{"formula": "Co₄Hf₃Ge₂Si₂", "sg": "Immm", "xc": "PBEsol", "energy of formation [eV per atom]": -0.80}